{"formula": "Ga DB backed by three N atoms near the interface of Si3N4 with the polar faces of GaN", "case": "0.6 Å into the GaN from interface 1, the Ga face, (0001), of GaN against Si3N4, total charge 0, reaction: Ga• + HF → Ga-F + H", "xc": "RPBE", "remark": "one path at one site in one model; the released atom ends up bonded, not free; an end point may not be fully relaxed; more than one step, with one saddle converged; not checked against measurements", "saddle-point energy relative to the neutral dangling bond and HF at infinite separation [eV]": 1.43}